DFT results

| crystal | system | functional | remark | result |
|---|---|---|---|---|
| aqueous cleavage of the Si-O bond of Si(OH)3-OH by acetic acid | extra explicit waters: 3, etchant: 1 M, mechanism: associative | ωB97M-V/SMD//B3LYP-D4 | this method missed its lab check; rough, as its top isn't a saddle | gas-phase electronic part of the Gibbs energy barrier at 25 °C 30.2 kJ/mol; continuum solvation part of the Gibbs energy barrier at 25 °C -9.6 kJ/mol; zero-point part of the Gibbs energy barrier at 25 °C -0.4 kJ/mol; thermal enthalpy part of the Gibbs energy barrier at 25 °C -0.9 kJ/mol; entropic (-TΔS) part of the Gibbs energy barrier at 25 °C 50.6 kJ/mol |
| water-induced Mo–O bond scission in aqueous MoO2(OH)-OMoO2OH (a molecular model of MoO3) | neat H₂O, hydrolytic route, 2 added explicit H₂O | ωB97M-V/SMD//B3LYP-D4 | this method missed its lab check; the metal has fewer neighbors than in many solids, so may react far more easily than its film; the metal may hold too few waters; ωB97M-V's barriers on metals are below measured ones; forms with a further bridge, which can be much lower, were left out | gas-phase electronic part of the Gibbs energy barrier at 25 °C -11.8 kJ/mol; continuum solvation part of the Gibbs energy barrier at 25 °C 49.8 kJ/mol; zero-point part of the Gibbs energy barrier at 25 °C -1.7 kJ/mol; thermal enthalpy part of the Gibbs energy barrier at 25 °C -2.5 kJ/mol; entropic (-TΔS) part of the Gibbs energy barrier at 25 °C 4.1 kJ/mol |
| aqueous-phase scission of the tin–oxygen bond in Sn(OH)F2-OSn(OH)3 (a molecular model for SnO2) by H3PO4 | plus 3 explicit H2O, etchant conc. 1 M, route beginning with attachment of the incoming group to the metal | ωB97M-V/SMD//B3LYP-D4 | this method missed its lab check; rough, as its top isn't a saddle; the metal has fewer neighbors than in many solids, so may react far more easily than its film; the metal may hold too few waters; ωB97M-V's barriers on metals are below measured ones; forms with a further bridge, which can be much lower, were left out | gas-phase electronic part of the Gibbs energy barrier at 25 °C -85.0 kJ/mol; continuum solvation part of the Gibbs energy barrier at 25 °C 140.2 kJ/mol; zero-point part of the Gibbs energy barrier at 25 °C -5.5 kJ/mol; thermal enthalpy part of the Gibbs energy barrier at 25 °C -0.6 kJ/mol; entropic (-TΔS) part of the Gibbs energy barrier at 25 °C 1.2 kJ/mol |
| rupture of the Si–N linkage of Si(CH3)(NH2)2-NHSiH3 (a molecular model of SiCN) on attack by HF together with HCl in water | 1 M pre-complexed etchant, +3 explicit H2O, associative route | ωB97M-V/SMD//B3LYP-D4 | this method missed its lab check; probably overstates the barrier, as another protonated group would leave first; ωB97M-V's Si-N barriers are far below those from measured etch rates | gas-phase electronic part of the Gibbs energy barrier at 25 °C 81.2 kJ/mol; continuum solvation part of the Gibbs energy barrier at 25 °C -29.6 kJ/mol; zero-point part of the Gibbs energy barrier at 25 °C -0.5 kJ/mol; thermal enthalpy part of the Gibbs energy barrier at 25 °C -6.1 kJ/mol; entropic (-TΔS) part of the Gibbs energy barrier at 25 °C 12.9 kJ/mol |
| aqueous-phase scission of the silicon–oxygen bond in Si(OH)3-OSiH3 (a molecular model for SiO2) by H3PO4 | no extra explicit waters, [etchant] = 1 mol/L, by an associative mechanism | ωB97M-V/SMD//B3LYP-D4 | this method missed its lab check | gas-phase electronic part of the Gibbs energy barrier at 25 °C -25.9 kJ/mol; continuum solvation part of the Gibbs energy barrier at 25 °C 44.8 kJ/mol; zero-point part of the Gibbs energy barrier at 25 °C 4.1 kJ/mol; thermal enthalpy part of the Gibbs energy barrier at 25 °C -3.6 kJ/mol; entropic (-TΔS) part of the Gibbs energy barrier at 25 °C 59.1 kJ/mol |
| wet-chemical oxidation of the Ge-Ge bond in the germanium model cluster GeH(GeH3)(OH)-GeH3 by aqueous H2O2 containing NH3 | 3 extra explicit H2O, preassociated etchant at 1 mol/L, concerted oxidation | ωB97M-V/SMD//B3LYP-D4 | this method missed its lab check; ωB97M-V's barriers for Ge and SiGe are far above those from measured etch rates | gas-phase electronic part of the Gibbs energy barrier at 25 °C 45.5 kJ/mol; continuum solvation part of the Gibbs energy barrier at 25 °C 2.6 kJ/mol; zero-point part of the Gibbs energy barrier at 25 °C 6.5 kJ/mol; thermal enthalpy part of the Gibbs energy barrier at 25 °C -1.2 kJ/mol; entropic (-TΔS) part of the Gibbs energy barrier at 25 °C 60.2 kJ/mol |
| attack of two HF molecules in water that cleaves the Si–O bond of Si(OH)F2-OSi(OH)3 (a molecular model of SiO2) | 1 M pre-complexed etchant, +3 explicit H2O, associative route | ωB97M-V/SMD//B3LYP-D4 | this method missed its lab check | gas-phase electronic part of the Gibbs energy barrier at 25 °C -15.0 kJ/mol; continuum solvation part of the Gibbs energy barrier at 25 °C -24.3 kJ/mol; zero-point part of the Gibbs energy barrier at 25 °C 13.4 kJ/mol; thermal enthalpy part of the Gibbs energy barrier at 25 °C -2.8 kJ/mol; entropic (-TΔS) part of the Gibbs energy barrier at 25 °C 62.1 kJ/mol |
| the aqueous oxidation of the Si-H bond of Si(SiH3)2(OH)-H (a cluster model of silicon) by H2O2 with F⁻ | 3 further explicit waters, etchant at 1 mol/L, its parts already together, multistep oxidation | ωB97M-V/SMD//B3LYP-D4 | this method missed its lab check | gas-phase electronic part of the Gibbs energy barrier at 25 °C -34.0 kJ/mol; continuum solvation part of the Gibbs energy barrier at 25 °C 85.2 kJ/mol; zero-point part of the Gibbs energy barrier at 25 °C -7.1 kJ/mol; thermal enthalpy part of the Gibbs energy barrier at 25 °C 0.8 kJ/mol; entropic (-TΔS) part of the Gibbs energy barrier at 25 °C 49.7 kJ/mol |
| water-induced W–O bond scission in aqueous WO2(OH)-OWO2OH (a molecular model of WO3) | neat H₂O, hydrolytic route, 2 added explicit H₂O | ωB97M-V/SMD//B3LYP-D4 | this method missed its lab check; rough, as its top isn't a saddle; the metal has fewer neighbors than in many solids, so may react far more easily than its film; the metal may hold too few waters; ωB97M-V's barriers on metals are below measured ones; forms with a further bridge, which can be much lower, were left out | gas-phase electronic part of the Gibbs energy barrier at 25 °C -25.3 kJ/mol; continuum solvation part of the Gibbs energy barrier at 25 °C 51.4 kJ/mol; zero-point part of the Gibbs energy barrier at 25 °C -3.8 kJ/mol; thermal enthalpy part of the Gibbs energy barrier at 25 °C -1.4 kJ/mol; entropic (-TΔS) part of the Gibbs energy barrier at 25 °C 2.9 kJ/mol |
| the aqueous cleavage of the Si-H bond of Si(SiH3)2(OH)-H (a cluster model of silicon) by OH⁻ with N(CH3)4⁺ | 3 further explicit waters, etchant at 1 mol/L, its parts already together, associative path | ωB97M-V/SMD//B3LYP-D4 | this method missed its lab check; rough, as its top isn't a saddle | gas-phase electronic part of the Gibbs energy barrier at 25 °C 102.0 kJ/mol; continuum solvation part of the Gibbs energy barrier at 25 °C -34.6 kJ/mol; zero-point part of the Gibbs energy barrier at 25 °C -12.7 kJ/mol; thermal enthalpy part of the Gibbs energy barrier at 25 °C -3.7 kJ/mol; entropic (-TΔS) part of the Gibbs energy barrier at 25 °C 8.6 kJ/mol |
| aqueous germanium–germanium bond oxidation in the Ge(GeH3)3–GeH3 cluster model of Ge with ClO⁻ as the oxidant | one-step oxidation pathway at c_etchant = 1 M, model with 3 additional explicit H₂O | ωB97M-V/SMD//B3LYP-D4 | this method missed its lab check; only the oxidant's O transfer was searched, and its Cl transfer may be much faster; ωB97M-V's barriers for Ge and SiGe are far above those from measured etch rates | gas-phase electronic part of the Gibbs energy barrier at 25 °C -7.2 kJ/mol; continuum solvation part of the Gibbs energy barrier at 25 °C 53.3 kJ/mol; zero-point part of the Gibbs energy barrier at 25 °C 6.4 kJ/mol; thermal enthalpy part of the Gibbs energy barrier at 25 °C 0.0 kJ/mol; entropic (-TΔS) part of the Gibbs energy barrier at 25 °C 59.5 kJ/mol |
| Sn-O scission by HCl(aq) in Sn(CH3)(OH)2-OSn(OH)2CH3 (Sn-oxo resist cluster model) | reactants plus 3 explicit H2O, preformed etchant complex conc. 1 M, incoming group attaches to the metal first | ωB97M-V/SMD//B3LYP-D4 | this method missed its lab check; the vibrations don't confirm a saddle; the metal has fewer neighbors than in many solids, so may react far more easily than its film; the metal may hold too few waters; ωB97M-V's barriers on metals are below measured ones; forms with a further bridge, which can be much lower, were left out | gas-phase electronic part of the Gibbs energy barrier at 25 °C 0.9 kJ/mol; continuum solvation part of the Gibbs energy barrier at 25 °C 23.9 kJ/mol; thermal enthalpy part of the Gibbs energy barrier at 25 °C 0.3 kJ/mol; entropic (-TΔS) part of the Gibbs energy barrier at 25 °C -0.3 kJ/mol |